First-principles data

Q: What does PBEsol give for the gallium scandium aluminum nitride Ga<sub>3</sub>ScAl<sub>2</sub>N<sub>6</sub> [P31m] (biaxial ε<sub>∥</sub> = -0.5%, (0001) plane)?
A: The electron effective mass m* is 0.24 m₀.

Q: What does GLLB-SC give for the yttrium gallium oxide Y<sub>3</sub>GaO<sub>6</sub> [Cmc2<sub>1</sub>]?
A: The electron effective mass m* is 0.54 m₀.

Q: What does r2SCAN give for the tungsten oxide WO<sub>3</sub> [Pm-3m] (remark: doubtful)?
A: The electron effective mass m* is 0.26 m₀.
Experiment gives WO3 (P21/c) an electron mass of 0.9 m_e (298 K, approximate value).

Task: estimate the r²SCAN+D3(BJ) result for beta-Cu2HgI4 [I-42m] (+2.4% biaxial strain in the (100) plane).
Answer: electron effective mass m* 0.24 m₀

Task: estimate the r²SCAN+D4 result for the potassium magnesium antimonide KMgSb [P4/nmm] (biaxial ε<sub>∥</sub> = -1.5%, (110) plane).
Answer: electron effective mass m* 0.29 m₀

Task: estimate the r²SCAN+rVV10 result for TiSiC<sub>2</sub> [P3m1] (remark: doubtful).
Answer: electron effective mass m* 2.04 m₀

Task: estimate the r2SCAN result for the barium lead hafnium oxide BaPbHf<sub>2</sub>O<sub>6</sub> [P4/mmm] (at 10 GPa).
Answer: electron effective mass m* 0.80 m₀

Task: estimate the PBE result for perovskite KZnF3 [Pm-3m] (-1% uniaxial strain along [001]).
Answer: electron effective mass m* 0.45 m₀

Q: What does r2SCAN give for Ga<sub>3</sub>P<sub>2</sub>As [Imm2] ([001] axis strained uniaxially by +1.2%) (remark: doubtful)?
A: The electron effective mass m* is 0.19 m₀.

Q: What does PBEsol give for TiSi<sub>6</sub>C<sub>7</sub> [R3m] (biaxial ε<sub>∥</sub> = +0.75%, (0001) plane)?
A: The electron effective mass m* is 1.05 m₀.

Task: estimate the LDA result for the strontium magnesium bromide SrMgBr<sub>4</sub> [R-3m].
Answer: electron effective mass m* 0.28 m₀

Task: estimate the PBE result for cubic LaAlO<sub>3</sub> [Pm-3m] ([110] axis strained uniaxially by -1.5%).
Answer: electron effective mass m* 0.56 m₀